First-principles data

[BEEF-vdW on rev-vdW-DF2 geometries] bare wurtzite ZnO(10-10), ordered monolayer of the phosphonic acid C4H11O3P (R-PO(OH)2 → RPO3H* + H*, R = butyl, H* on a surface anion) (remark: not checked against measurements; a small difference, which magnifies errors; at one density or more, protons moved, so the layer isn't quite the equation's product): ΔE per added molecule (2.39 → 2.98 molecules/nm², ΔE < 0 favorable) = -3.3 eV
[optB88-vdW//r²SCAN+rVV10] amorphous Al2O3 with 7.2 OH/nm², inhibitor layer of 1,2,4-triazole (bound by triazole + OH* → C2H2N3* + H2O), slab cell with a surface area of 1.11 nm² (remark: r2SCAN+rVV10 missed its lab check on layers' densities and losses; one patch of a glass that a learned potential made; sensitive to the site; some protons have moved; the slab has a lower form): reaction energy per additional molecule on increasing the coverage from 0 to 0.9 nm⁻² = -0.60 eV, reaction energy per additional molecule on increasing the coverage from 0.9 to 1.8 nm⁻² = -0.55 eV
[r²SCAN+rVV10 on rev-vdW-DF2 geometries] pristine Cu(111), ordered monolayer of the phosphonic acid C4H11O3P (R-PO(OH)2 → RPO3H* + ½ H2, R = butyl) (remark: not checked against measurements; a small difference, which magnifies errors): ΔE per added molecule (3.64 → 4.55 molecules/nm², ΔE < 0 favorable) = -2.0 eV, ΔE per added molecule (4.55 → 5.21 molecules/nm², ΔE < 0 favorable) = -1.6 eV
[rev-vdW-DF2] clean (001) surface of monoclinic WO3, ordered monolayer of the phosphonic acid C2H7O3P (R-PO(OH)2 → RPO3H* + H*, R = ethyl, H* on a surface anion) (remark: not checked against measurements; a small difference, which magnifies errors; at one density or more, protons moved, so the layer isn't quite the equation's product): ΔE per added molecule (1.84 → 3.69 molecules/nm², ΔE < 0 favorable) = -2.1 eV
[r²SCAN+rVV10] bare TiN(100), inhibitor layer of trimethylamine (bound by NMe3 → C3H8N* + ½ H2), 1.78 nm² cell (remark: this method missed its lab check on layers' densities and losses; its electronic state is in doubt; this layer may not form): reaction energy per additional molecule on increasing the coverage from 0 to 0.6 nm⁻² = -0.42 eV, reaction energy per additional molecule on increasing the coverage from 0.6 to 1.1 nm⁻² = -0.48 eV, reaction energy per additional molecule on increasing the coverage from 1.1 to 1.7 nm⁻² = -0.49 eV, reaction energy per additional molecule on increasing the coverage from 1.7 to 2.2 nm⁻² = -0.53 eV, reaction energy per additional molecule on increasing the coverage from 2.2 to 2.8 nm⁻² = -0.36 eV, reaction energy per additional molecule on increasing the coverage from 2.8 to 3.4 nm⁻² = 0.53 eV
[r²SCAN+rVV10] bare Ru(0001) surface, inhibitor layer of hexafluoroacetylacetone (enol) (bound by Hhfac → C5HO2F6* + ½ H2), slab cell with a surface area of 1.57 nm² (remark: this method missed its lab check on layers' densities and losses): reaction energy per additional molecule on increasing the coverage from 0 to 0.6 nm⁻² = -2.53 eV, reaction energy per additional molecule on increasing the coverage from 0.6 to 1.3 nm⁻² = -2.64 eV, reaction energy per additional molecule on increasing the coverage from 1.3 to 1.9 nm⁻² = -2.46 eV, reaction energy per additional molecule on increasing the coverage from 1.9 to 2.5 nm⁻² = -1.28 eV, reaction energy per additional molecule on increasing the coverage from 2.5 to 3.2 nm⁻² = 0.85 eV
[optB88-vdW on rev-vdW-DF2 geometries] bare monoclinic HfO2(-111), ordered monolayer of the alcohol C18H38O (R-OH → RO* + H*, R = octadecyl, H* on a surface anion) (remark: not checked against measurements; a small difference, which magnifies errors; at one density or more, protons moved, so the layer isn't quite the equation's product): ΔE per added molecule (2.29 → 4.58 molecules/nm², ΔE < 0 favorable) = -3.3 eV
[optB88-vdW//r²SCAN+rVV10] amorphous Si3N4 with 4.3 NH2 and 4.3 NH per nm², inhibitor layer of butanal (bound by butanal → C4H8O*, opening a bond of the surface), 1.16 nm² cell (remark: r2SCAN+rVV10 missed its lab check on layers' densities and losses; one more molecule would fit; one patch of a glass that a learned potential made; the slab has a lower form; this layer may not form): reaction energy per additional molecule on increasing the coverage from 0 to 0.9 nm⁻² = -1.55 eV, reaction energy per additional molecule on increasing the coverage from 0.9 to 1.7 nm⁻² = -1.08 eV
[rev-vdW-DF2//r²SCAN+rVV10] bare Pt(111) surface, inhibitor layer of butanal (bound by butanal → C4H7O* + ½ H2), slab cell with a surface area of 1.67 nm² (remark: r2SCAN+rVV10 missed its lab check on layers' densities and losses): reaction energy per additional molecule on increasing the coverage from 0 to 0.6 nm⁻² = -1.18 eV, reaction energy per additional molecule on increasing the coverage from 0.6 to 1.2 nm⁻² = -1.12 eV, reaction energy per additional molecule on increasing the coverage from 1.2 to 1.8 nm⁻² = -1.18 eV, reaction energy per additional molecule on increasing the coverage from 1.8 to 2.4 nm⁻² = -1.11 eV, reaction energy per additional molecule on increasing the coverage from 2.4 to 3.6 nm⁻² = -1.21 eV, reaction energy per additional molecule on increasing the coverage from 3.6 to 4.2 nm⁻² = -1.14 eV
[rev-vdW-DF2] clean (-111) surface of monoclinic ZrO2, ordered monolayer of the carboxylic acid C19H38O2 (R-COOH → RCOO* + H*, R = octadecyl, H* on a surface anion) (remark: not checked against measurements; a small difference, which magnifies errors): ΔE per added molecule (2.25 → 4.51 molecules/nm², ΔE < 0 favorable) = -3.0 eV
[BEEF-vdW on rev-vdW-DF2 geometries] bare Ta(110), ordered monolayer of the carboxylic acid C9H18O2 (R-COOH → RCOO* + ½ H2, R = octyl) (remark: not checked against measurements; a small difference, which magnifies errors; at one density or more, a carboxylate has bent over, and binds through its carbon too): ΔE per added molecule (3.72 → 4.35 molecules/nm², ΔE < 0 favorable) = -2.4 eV, ΔE per added molecule (4.35 → 5.21 molecules/nm², ΔE < 0 favorable) = 0.1 eV
[optB88-vdW on rev-vdW-DF2 geometries] pristine Mo(110), ordered monolayer of the phosphonic acid C4H11O3P (R-PO(OH)2 → RPO3H* + ½ H2, R = butyl) (remark: not checked against measurements; a small difference, which magnifies errors): ΔE per added molecule (3.58 → 4.09 molecules/nm², ΔE < 0 favorable) = -3.3 eV, ΔE per added molecule (4.09 → 4.77 molecules/nm², ΔE < 0 favorable) = -4.1 eV
[r²SCAN+rVV10] amorphous SiO2 with 4.1 OH/nm², inhibitor layer of FC6H4NH2 (bound by FC6H4NH2 + OH* → C6H5NF* + H2O), slab cell with a surface area of 1.45 nm² (remark: this method missed its lab check on layers' densities and losses; one patch of a glass that a learned potential made; the slab has a lower form; this layer may not form): reaction energy per additional molecule on increasing the coverage from 0 to 0.7 nm⁻² = 0.01 eV, reaction energy per additional molecule on increasing the coverage from 0.7 to 1.4 nm⁻² = 0.18 eV, reaction energy per additional molecule on increasing the coverage from 1.4 to 2.1 nm⁻² = 0.09 eV, reaction energy per additional molecule on increasing the coverage from 2.1 to 2.8 nm⁻² = 0.32 eV
[optB88-vdW on rev-vdW-DF2 geometries] unfunctionalized Cu2O(111), ordered monolayer of the thiol C12H26S (R-SH → RS* + H*, R = dodecyl, H* on a surface anion) (remark: not checked against measurements; a non-stoichiometric surface may be more stable; a small difference, which magnifies errors; at one density or more, the molecules pull a cation off the surface, and may etch it; at one density or more, includes a rearrangement of the surface): ΔE per added molecule (3.23 → 4.84 molecules/nm², ΔE < 0 favorable) = -3.0 eV
[r²SCAN+rVV10] amorphous Ta2O5 with 4.7 OH/nm², inhibitor layer of pyridine (bound by pyridine → pyridine*), slab cell with a surface area of 1.27 nm² (remark: this method missed its lab check on layers' densities and losses; one more molecule would fit; one patch of a glass that a learned potential made; the slab has a lower form): reaction energy per additional molecule on increasing the coverage from 0.8 to 1.6 nm⁻² = -1.31 eV, reaction energy per additional molecule on increasing the coverage from 1.6 to 2.4 nm⁻² = -0.86 eV
[HSE06-D3(BJ)//r²SCAN+rVV10] amorphous TiO2 with 4.1 OH/nm², inhibitor layer of (dimethylamino)trimethylsilane (bound by SiMe3(NMe2) + H* → SiC3H9* + C2H7N), slab cell with a surface area of 1.46 nm² (remark: r2SCAN+rVV10 missed its lab check on layers' densities and losses; one patch of a glass that a learned potential made): reaction energy per additional molecule on increasing the coverage from 0 to 0.7 nm⁻² = -1.38 eV, reaction energy per additional molecule on increasing the coverage from 0.7 to 1.4 nm⁻² = -1.10 eV, reaction energy per additional molecule on increasing the coverage from 1.4 to 2 nm⁻² = -1.21 eV, reaction energy per additional molecule on increasing the coverage from 2 to 2.7 nm⁻² = -1.01 eV, reaction energy per additional molecule on increasing the coverage from 2.7 to 3.4 nm⁻² = -1.08 eV